HSE06 with spin–orbit coupling run on Al0.375Ga0.625N/In0.25Ga0.75N on ZnO(0001) finished: CBM of In0.25Ga0.75N relative to Al0.375Ga0.625N = -0.984 eV, calculated band gap of Al0.375Ga0.625N = 3.634 eV, calculated band gap of In0.25Ga0.75N = 2.291 eV
HSE06 with spin–orbit coupling run on interface of In0.1875Al0.25Ga0.5625As0.375P0.625 with In0.375Al0.5Ga0.125P0.9375Sb0.0625 on GaAs(110) finished: CBM of In0.375Al0.5Ga0.125P0.9375Sb0.0625 relative to In0.1875Al0.25Ga0.5625As0.375P0.625 = -0.214 eV, VBM of In0.1875Al0.25Ga0.5625As0.375P0.625 relative to In0.375Al0.5Ga0.125P0.9375Sb0.0625 = 0.108 eV, calculated band gap of In0.1875Al0.25Ga0.5625As0.375P0.625 = 2.021 eV, calculated band gap of In0.375Al0.5Ga0.125P0.9375Sb0.0625 = 1.915 eV
a dielectric-dependent hybrid with spin–orbit coupling run on interface of strontium titanate with yttrium scandate on SrTiO3(001) (remark: this method failed a lab check: barrier for electrons) finished: CBM of YScO3 relative to SrTiO3 = 3.074 eV
HSE06 with spin–orbit coupling run on interface of indium phosphide with HgxZn1−xSe (x = 0.375) on InP(110) (remark: this method failed a lab check: barrier for electrons) finished: CBM of Hg0.375Zn0.625Se relative to InP = -0.374 eV
HSE06 with spin–orbit coupling run on interface of cadmium telluride with HgxCd1−xTe (x = 0.125) on CdTe(001) finished: CBM of Hg0.125Cd0.875Te relative to CdTe = -0.184 eV, VBM of CdTe relative to Hg0.125Cd0.875Te = -0.070 eV, calculated band gap of CdTe = 1.266 eV, calculated band gap of Hg0.125Cd0.875Te = 1.013 eV
HSE06 with spin–orbit coupling run on interface of ZnxCd1−xTe (x = 0.0625) with CdSe1−xTex (x = 0.8125) on Hg0.5625Cd0.4375Te(001) finished: CBM of CdSe0.1875Te0.8125 relative to Zn0.0625Cd0.9375Te = -0.200 eV, VBM of Zn0.0625Cd0.9375Te relative to CdSe0.1875Te0.8125 = 0.060 eV, calculated band gap of Zn0.0625Cd0.9375Te = 1.265 eV, calculated band gap of CdSe0.1875Te0.8125 = 1.125 eV
a dielectric-dependent hybrid with spin–orbit coupling run on interface of LaxBi1−xGaO3 (x = 0.5) with LaxY1−xScO3 (x = 0.5) on SrTiO3(001) (remark: this method failed a lab check: barrier for electrons) finished: CBM of La0.5Y0.5ScO3 relative to La0.5Bi0.5GaO3 = 1.608 eV
HSE06 with spin–orbit coupling run on Al0.75Ga0.25P/Al0.25Ga0.75As0.1875P0.8125 on GaP(001) finished: CBM of Al0.25Ga0.75As0.1875P0.8125 relative to Al0.75Ga0.25P = 0.302 eV, VBM of Al0.75Ga0.25P relative to Al0.25Ga0.75As0.1875P0.8125 = -0.456 eV, calculated band gap of Al0.75Ga0.25P = 2.206 eV, calculated band gap of Al0.25Ga0.75As0.1875P0.8125 = 2.052 eV
HSE06 with spin–orbit coupling run on interface of Si1−xSnx (x = 0.0625) with Si1−xGex (x = 0.25) on Si0.75Ge0.25(001) finished: CBM of Si0.75Ge0.25 relative to Si0.9375Sn0.0625 = 0.065 eV, VBM of Si0.9375Sn0.0625 relative to Si0.75Ge0.25 = -0.012 eV, calculated band gap of Si0.9375Sn0.0625 = 0.967 eV, calculated band gap of Si0.75Ge0.25 = 1.020 eV
HSE06 with spin–orbit coupling run on interface of germanium with ZnxCd1−xS (x = 0.375) on GaAs(110) (remark: this method failed a lab check: barrier for electrons) finished: CBM of Zn0.375Cd0.625S relative to Ge = -0.278 eV
HSE06 with spin–orbit coupling run on interface of InxGa1−xP (x = 0.75) with In0.0625Al0.9375As0.25P0.75 on GaAs(110) finished: CBM of In0.0625Al0.9375As0.25P0.75 relative to In0.75Ga0.25P = -0.028 eV, VBM of In0.75Ga0.25P relative to In0.0625Al0.9375As0.25P0.75 = 0.426 eV, calculated band gap of In0.75Ga0.25P = 1.621 eV, calculated band gap of In0.0625Al0.9375As0.25P0.75 = 2.019 eV
a dielectric-dependent hybrid with spin–orbit coupling run on BaTi0.75Ge0.25O3/Ba0.5Ca0.5HfO3 on BaTi0.75Ge0.25O3(001) (remark: this method failed a lab check: barrier for electrons) finished: CBM of Ba0.5Ca0.5HfO3 relative to BaTi0.75Ge0.25O3 = 2.006 eV
a dielectric-dependent hybrid with spin–orbit coupling run on interface of Ba0.5Sr0.5Zr0.75Ti0.25O3 with lead zirconate on Ba0.5Sr0.5Zr0.75Ti0.25O3(001) (remark: this method failed a lab check: barrier for electrons) finished: CBM of PbZrO3 relative to Ba0.5Sr0.5Zr0.75Ti0.25O3 = 0.240 eV
HSE06 with spin–orbit coupling run on interface of ZnS1−xSex (x = 0.5625) with AlAs0.4375P0.3125Sb0.25 on Ge(110) (remark: this method failed a lab check: barrier for electrons) finished: CBM of AlAs0.4375P0.3125Sb0.25 relative to ZnS0.4375Se0.5625 = 0.073 eV
a dielectric-dependent hybrid with spin–orbit coupling run on interface of β-Al0.25In0.5Ga1.25O3 with β-(AlxGa1−x)2O3 (x = 0.625) on β-Ga2O3(010) finished: CBM of β-Al1.25Ga0.75O3 relative to β-Al0.25In0.5Ga1.25O3 = 1.574 eV, calculated band gap of β-Al0.25In0.5Ga1.25O3 = 4.582 eV, calculated band gap of β-Al1.25Ga0.75O3 = 6.367 eV
HSE06 with spin–orbit coupling run on interface of InAs0.5P0.3125Sb0.1875 with indium arsenide on InAs(001) finished: CBM of InAs relative to InAs0.5P0.3125Sb0.1875 = -0.166 eV, VBM of InAs0.5P0.3125Sb0.1875 relative to InAs = 0.114 eV, calculated band gap of InAs0.5P0.3125Sb0.1875 = 0.352 eV, calculated band gap of InAs = 0.300 eV
a dielectric-dependent hybrid with spin–orbit coupling run on interface of β-(AlxGa1−x)2O3 (x = 0.25) with β-Al0.25In0.25Ga1.5O3 on β-Al0.25In0.25Ga1.5O3(−201) finished: CBM of β-Al0.25In0.25Ga1.5O3 relative to β-Al0.5Ga1.5O3 = -0.217 eV, calculated band gap of β-Al0.5Ga1.5O3 = 5.219 eV, calculated band gap of β-Al0.25In0.25Ga1.5O3 = 4.949 eV
HSE06 with spin–orbit coupling run on InP/InAs0.6875P0.3125 on InAs0.6875P0.3125(001) finished: CBM of InAs0.6875P0.3125 relative to InP = -0.323 eV, VBM of InP relative to InAs0.6875P0.3125 = -0.199 eV, calculated band gap of InP = 1.127 eV, calculated band gap of InAs0.6875P0.3125 = 0.605 eV
a dielectric-dependent hybrid with spin–orbit coupling run on interface of barium titanate with LaAlxLu1−xO3 (x = 0.5) on La0.5Bi0.5ScO3(001) (remark: this method failed a lab check: barrier for electrons) finished: CBM of LaAl0.5Lu0.5O3 relative to BaTiO3 = 3.071 eV
a dielectric-dependent hybrid with spin–orbit coupling run on interface of sodium niobate with lanthanum gallate on NaNbO3(001) (remark: this method failed a lab check: barrier for electrons) finished: CBM of LaGaO3 relative to NaNbO3 = 2.377 eV
HSE06 with spin–orbit coupling run on interface of Hg0.5625Cd0.0625Mg0.375Te with cadmium telluride on CdTe(110) finished: CBM of CdTe relative to Hg0.5625Cd0.0625Mg0.375Te = 0.349 eV, VBM of Hg0.5625Cd0.0625Mg0.375Te relative to CdTe = 0.053 eV, calculated band gap of Hg0.5625Cd0.0625Mg0.375Te = 0.865 eV, calculated band gap of CdTe = 1.266 eV
a dielectric-dependent hybrid with spin–orbit coupling run on interface of β-(AlxGa1−x)2O3 (x = 0.25) with β-Al1.25In0.5Ga0.25O3 on β-Ga2O3(010) finished: CBM of β-Al1.25In0.5Ga0.25O3 relative to β-Al0.5Ga1.5O3 = -0.063 eV, calculated band gap of β-Al0.5Ga1.5O3 = 5.440 eV, calculated band gap of β-Al1.25In0.5Ga0.25O3 = 5.590 eV
a dielectric-dependent hybrid with spin–orbit coupling run on PbHf0.25Sn0.75O3/KNbO3 on PbHf0.25Sn0.75O3(001) (remark: this method failed a lab check: barrier for electrons) finished: CBM of KNbO3 relative to PbHf0.25Sn0.75O3 = -1.286 eV
HSE06 with spin–orbit coupling run on interface of HgxMg1−xSe (x = 0.125) with Hg0.1875Mg0.8125S0.1875Se0.8125 on InP(001) finished: CBM of Hg0.1875Mg0.8125S0.1875Se0.8125 relative to Hg0.125Mg0.875Se = -0.115 eV, VBM of Hg0.125Mg0.875Se relative to Hg0.1875Mg0.8125S0.1875Se0.8125 = -0.012 eV, calculated band gap of Hg0.125Mg0.875Se = 2.630 eV, calculated band gap of Hg0.1875Mg0.8125S0.1875Se0.8125 = 2.503 eV
HSE06 with spin–orbit coupling run on In0.3125Ga0.6875As/In0.75Al0.25As on InP(001) finished: CBM of In0.75Al0.25As relative to In0.3125Ga0.6875As = 0.157 eV, VBM of In0.3125Ga0.6875As relative to In0.75Al0.25As = 0.133 eV, calculated band gap of In0.3125Ga0.6875As = 0.589 eV, calculated band gap of In0.75Al0.25As = 0.878 eV
a dielectric-dependent hybrid with spin–orbit coupling run on interface of strontium stannate with lanthanum scandate on Sr0.5Pb0.5ZrO3(001) (remark: this method failed a lab check: barrier for electrons) finished: CBM of LaScO3 relative to SrSnO3 = 2.661 eV
HSE06 with spin–orbit coupling run on interface of AlAs1−xSbx (x = 0.8125) with In0.6875Ga0.3125As0.375Sb0.625 on GaSb(001) finished: CBM of In0.6875Ga0.3125As0.375Sb0.625 relative to AlAs0.1875Sb0.8125 = -0.859 eV, VBM of AlAs0.1875Sb0.8125 relative to In0.6875Ga0.3125As0.375Sb0.625 = -0.429 eV, calculated band gap of AlAs0.1875Sb0.8125 = 1.441 eV, calculated band gap of In0.6875Ga0.3125As0.375Sb0.625 = 0.153 eV
HSE06 with spin–orbit coupling run on interface of InP1−xSbx (x = 0.375) with InxAl1−xAs (x = 0.6875) on In0.875Al0.125As(001) finished: CBM of In0.6875Al0.3125As relative to InP0.625Sb0.375 = -0.044 eV, VBM of InP0.625Sb0.375 relative to In0.6875Al0.3125As = 0.362 eV, calculated band gap of InP0.625Sb0.375 = 0.529 eV, calculated band gap of In0.6875Al0.3125As = 0.846 eV
a dielectric-dependent hybrid with spin–orbit coupling run on SrTiO3/SrHf0.5Ti0.5O3 on SrTiO3(001) (remark: this method failed a lab check: barrier for electrons) finished: CBM of SrHf0.5Ti0.5O3 relative to SrTiO3 = 0.869 eV
a dielectric-dependent hybrid with spin–orbit coupling run on interface of lead hafnate with lead zirconate on PbHfO3(001) (remark: this method failed a lab check: barrier for electrons) finished: CBM of PbZrO3 relative to PbHfO3 = 0.160 eV
HSE06 with spin–orbit coupling run on CdS0.75Te0.25/MgSe0.8125Te0.1875 on ZnTe(001) finished: CBM of MgSe0.8125Te0.1875 relative to CdS0.75Te0.25 = 1.118 eV, VBM of CdS0.75Te0.25 relative to MgSe0.8125Te0.1875 = 0.448 eV, calculated band gap of CdS0.75Te0.25 = 1.414 eV, calculated band gap of MgSe0.8125Te0.1875 = 2.980 eV
a dielectric-dependent hybrid with spin–orbit coupling run on PbTiO3/K0.5Ag0.5NbO3 on K0.5Ag0.5NbO3(001) (remark: this method failed a lab check: barrier for electrons) finished: CBM of K0.5Ag0.5NbO3 relative to PbTiO3 = -0.449 eV